Calculated properties

[r2SCAN] 4H-SiC (P63mc), Si on C's site next to a vacancy of C, on the quasi-cubic site of C and the quasi-cubic site of C, net spin 0 μB at charge +2 and 1 μB at charge +1 (remark: from an extrapolated curve; such barriers missed their lab check, and real ones can be far lower): Eb,n (classical, CC diagram, q = +2 before capture) = 1.43 eV
[DD-r2SCAN] α-Al2O3 (R-3c), F on O's site next to a vacancy of O, net spin 0 μB at charge +3 and 1 μB at charge +2, in a metastable form at charge +2 (remark: the pair isn't bound at some charges; such barriers missed their lab check, and real ones can be far lower): Eb,n (classical, CC diagram, q = +3 before capture) = 2.46 eV, activation barrier for capture of an electron at charge +3, Marcus model = 1.79 eV, Eb,p (classical, CC diagram, q = +2 before capture) = 1.30 eV, non-radiative hole-capture barrier by Marcus theory, starting from charge state +2 = 1.26 eV